{"compound": "amorphous In-Ga-Zn oxide (In:Ga:Zn = 1:3:6)", "system": "O atom (of a hydroxyl; neighbours Zn at 1.96 Å (which has 4 O), In at 2.03 Å (4 O); H at 0.993 Å; 0.99 Å from the defect) at interstitial H (charge +1; as a hydroxyl; nearest metals Zn at 2.5 Å, Ga at 2.7 Å, In at 2.8 Å, Zn at 3.0 Å and Zn at 3.1 Å)", "method": "r2SCAN", "remark": "not checked against measurements; a learned potential made the glass; without the cell's charged background, about 0.2 eV higher per unit of positive charge; with the core hole its sign may differ", "initial-state O 1s binding-energy shift (relative to its element's mean in the defect-free film) [eV]": 0.23, "initial-state O 1s binding-energy shift (relative to the same atom without the defect) [eV]": 0.59}
{"compound": "amorphous In-Zn-O with In:Zn = 1:2", "system": "O atom (bonded to 1 In and 3 Zn; 2.05 Å from the defect) at an O vacancy (charge +2; the missing O was bonded to 5 Zn; nearest metals Zn at 2.0 Å, Zn at 2.1 Å, Zn at 2.1 Å, Zn at 2.5 Å and Zn at 2.5 Å)", "method": "r2SCAN", "remark": "not checked against measurements; a learned potential made the glass; includes a lasting rearrangement of the glass; without the cell's charged background, about 0.2 eV higher per unit of positive charge; with the core hole its sign may differ", "initial-state O 1s binding-energy shift (relative to its element's mean in the defect-free film) [eV]": 0.07, "initial-state O 1s binding-energy shift (relative to the same atom without the defect) [eV]": 0.27}
{"compound": "amorphous In-Zn-O with In:Zn = 5:1", "system": "O atom (neighbours Zn at 2.06 Å (which has 4 O), In at 2.17 Å (5 O), In at 2.22 Å (6 O), In at 2.33 Å (5 O); 2.49 Å from the defect) at an O vacancy (charge 0; the missing O was bonded to 3 In and 1 Zn; nearest metals In at 2.1 Å, Zn at 2.1 Å, In at 2.1 Å, In at 2.4 Å and In at 3.8 Å)", "method": "r2SCAN", "remark": "not checked against measurements; a learned potential made the glass; it may ionize in a larger cell; with the core hole its sign may differ", "initial-state O 1s binding-energy shift (relative to its element's mean in the defect-free film) [eV]": 0.65, "initial-state O 1s binding-energy shift (relative to the same atom without the defect) [eV]": 0.50}
{"compound": "amorphous In-Ga-O with In:Ga = 3:1", "system": "O atom (bonded to 3 In and 1 Ga; 3.32 Å from the defect) at interstitial H (charge +1; as a hydroxyl; nearest metals In at 2.7 Å, In at 2.7 Å, In at 2.8 Å, Ga at 3.1 Å and In at 3.5 Å)", "method": "r2SCAN", "remark": "not checked against measurements; a learned potential made the glass; without the cell's charged background, about 0.2 eV higher per unit of positive charge; with the core hole its sign may differ", "initial-state O 1s binding-energy shift (relative to its element's mean in the defect-free film) [eV]": 0.21, "initial-state O 1s binding-energy shift (relative to the same atom without the defect) [eV]": -0.01}